According to r2SCAN+rVV10, a substitutional Ge impurity at the Ga site (Ge_Ga) in ordered In0.5Ga0.5As0.5Sb0.5 (R3m, no. 160) (1/7 substitution) (remark: doubtful: it includes the strain energy of another functional's geometry) has a ΔE_sub of 1.2 eV. At the PW91 level, Ag substituting for Pd in HfPdAl (F-43m) (6.25% Ag) (remark: doubtful) shows a DOS near EF (about ±0.4 eV) of 1.073 states/eV per atom.